DFT results

[HSE06] Nb2TiMo in F-43m, with the lattice vectors of Nb2WMo: density of states N(E) averaged over approximately EF ± 0.2 eV = 1.139 states/eV per atom, average Fermi velocity = 5.943 10⁵ m/s
[GW (G0W0 from PBEsol)] MnAl3 in Pm-3m, P = 12 GPa: density of states N(E) averaged over approximately EF ± 0.2 eV = 0.565 states/eV per atom, spin polarization near EF = -36.65 %
[WC] NbMo in Amm2: density of states N(E) averaged over approximately EF ± 0.2 eV = 0.657 states/eV per atom
[r²SCAN] Y3As2Bi in P-3m1, -1.6% equibiaxial strain in (0001): density of states N(E) averaged over approximately EF ± 0.2 eV = 0.184 states/eV per atom, energy relative to the unstrained structure = 5.686 meV atom⁻¹, average in-plane normal stress (+ tensile, − compressive) = -2.078 GPa